1. Au3Ag3Ga [P63/m], Pb substituting for Ga, 1 in 4: r2SCAN+SOC mean density of states in a window of roughly ±0.4 eV centred on E_F 0.283 states/eV per atom